r²SCAN gives Rh1 Se6 Zr2 (space group R-3) a density ρ of 5.59 g cm⁻³, a signed distance to the hull of all other phases (positive above) of 99 meV/atom, an energy of cohesion of 4.68 eV/atom and an electronic DOS g(E_F) of 0.47 per eV per atom.
G0W0 with the Bethe-Salpeter equation (from r2SCAN) gives SrBe2(PO4)2 (space group P-3) (remark: estimated for the indirect exciton, with the direct one at 8.58 eV) a calculated optical energy gap from BSE on top of G0W0 of 8.25 eV.
r2SCAN+U, with Eu²⁺ and U = 5 eV predicts that Eu1 I1 N1 Sr1 (space group C2/m) has a r2SCAN+U energy of the lowest unoccupied 4f state of 10.8 eV and a top of the occupied 4f states (r2SCAN+U) of 0.4 eV.
r2SCAN+rVV10 predicts that BaMnGe3O9 (space group P-6c2) has a calculated band gap of 3.1 eV.
r²SCAN predicts that Na1 O6 Te1 V1 (space group Imma) has a density ρ of 3.99 g cm⁻³ and an energy of cohesion of 4.53 eV/atom.
r2SCAN+U gives Al2CrI2Cl8 (space group C2/m) a V/N of 34 Å³/atom.
r²SCAN gives Sc2O2S (space group P-3m1) a calculated band gap of 2.4 eV.
r²SCAN predicts that Ag1 F7 Y2 (space group R-3m) has a calculated minimum direct energy gap of 3.13 eV.
r2SCAN+U+rVV10 gives trimanganese tetroxide (space group I4_1/amd) a density ρ of 4.85 g cm⁻³ and a signed distance to the hull of all other phases (positive above) of -50 meV/atom. As measured, it has a density of 4.7 g/cm³ (hausmannite, printed as specific gravity).
HSE gives Bi1 Cl6 K2 (space group P2_1/c) a calculated minimum direct energy gap of 1.66 eV.
r²SCAN predicts that CoNbO4 (space group I41md) has a magnetic moment of 0.0 Bohr magnetons per atom.
GGA-PBE predicts that Ca2CuSi3 (space group Fmmm) has a magnetic moment of 0.0 Bohr magnetons per atom.
Boltzmann equation in PET-MAD, on a structure that the potential relaxed and DFT didn't gives Mo1 P3 S2 (space group P-3m1) (temperature: 300) a direction-averaged lattice thermal conductivity at 300 K from the phonon BTE with a machine-learning interatomic potential of 56.27 W/(m·K), a mean lattice contribution to the thermal conductivity at 300 K with all elements monoisotopic (Boltzmann equation, machine-learnt potential) of 61.54 W/(m·K), an average fractional linewidth Γ/ω at T = 300 K from the phonon BTE with an ML potential of 0.4 %, a proportion of lattice thermal conductivity due to interband phonon tunnelling at 300 K (Boltzmann transport, machine-learned interatomic potential) of 0.0 %, a proportion of heat-carrying phonon scattering due to 4-phonon interactions at 300 K (Peierls-Boltzmann equation, machine-learning force field) of 8 % and a MLIP-BTE mean free path Λ_50 at 50% thermal conductivity accumulation at 300 K of 128.6 nm.
HSE gives wurtzite aluminium arsenide a calculated minimum direct energy gap of 2.56 eV. Experiment gives AlAs (zincblende, F-43m) a smallest direct gap of 3.03 eV (300 K, excitonic gap, photoluminescence).
r2SCAN+U+rVV10 predicts that F4 Fe1 Tl1 (space group P-62m) has a maximum magnetic moment on an individual atom of 4.00 μB, a magnetisation μ_0M of 0.00 T and an E(lowest non-FM order) − E(FM) of -77 meV per magnetic atom.
r²SCAN gives Ge1 Pt1 Rh1 (space group Pnma) a V/N of 15 Å³/atom.
GGA-PBE predicts that In1 Pd1 (space group Pm-3m) has a magnetic moment of 0.0 Bohr magnetons per atom.
r2SCAN+U predicts that Br5 In3 Mo1 (space group C2/m) has a ΔH_f of -0.7 eV/atom.
r2SCAN+rVV10 predicts that Cu3TaTe2Se2 (space group Cmm2) has a density ρ of 6.81 g cm⁻³, a signed distance to the hull of all other phases (positive above) of 2 meV/atom and an energy of cohesion of 4.32 eV/atom.
r²SCAN predicts that FeAu(CN)3 (space group P-1) has a density ρ of 4.26 g cm⁻³, a signed distance to the hull of all other phases (positive above) of 483 meV/atom and an energy of cohesion of 5.22 eV/atom.
r²SCAN gives Li1 Mn1 O2 Rb1 (space group P-4m2) a maximum magnetic moment on an individual atom of 3.78 μB, a magnetisation μ_0M of 0.00 T and an E(lowest non-FM order) − E(FM) of -144 meV per magnetic atom.
r²SCAN gives Ga1 O3 V1 (space group R-3) a density ρ of 5.66 g cm⁻³ and an energy of cohesion of 5.54 eV/atom.
r²SCAN gives Fe6 Ga4 Mo2 Sc1 (space group Immm) a ΔH_f of -0.1 eV/atom.
r2SCAN+rVV10 gives Hg1 Lu2 Te4 (space group P2/m) a density ρ of 7.48 g cm⁻³ and an energy of cohesion of 3.90 eV/atom.
r²SCAN predicts that tetragonal cuprous sulfide has a bulk modulus of 103 GPa.
HSE predicts that Ag1 Cu1 F6 Rb2 (space group Fm-3m) has a magnetic moment of 0.0 Bohr magnetons per atom.
r2SCAN+U predicts that F5 Mn2 (space group P4/n) has a maximum magnetic moment on an individual atom of 4.10 μB, a magnetisation μ_0M of 0.00 T and an E(lowest non-FM order) − E(FM) of -23 meV per magnetic atom.
r²SCAN gives BaCdSi2O6 (space group C2/c) a magnetic moment of 0.0 Bohr magnetons per atom.
r²SCAN predicts that MgCo6B6 (space group Cmmm) has a maximum magnetic moment on an individual atom of 1.02 μB, a magnetisation μ_0M of 0.00 T, an unsigned degree of spin polarisation at E_F of 0.0 % and an E(lowest non-FM order) − E(FM) of -36 meV per magnetic atom.
r2SCAN+rVV10 gives F4 Lu2 O2 Sr1 (space group Aea2) a ΔH_f of -4.2 eV/atom.
GGA-PBE predicts that V5Si3 (space group P63/mcm) has a calculated band gap of 0.0 eV. In the lab, V5Si3 (I4/mcm) shows a band gap of 0 eV (metallic, no gap).
GGA-PBE predicts that H2 O3 Sr4 (space group P-3m1) (spin-restricted) has a ΔH_f of -1.9 eV/atom.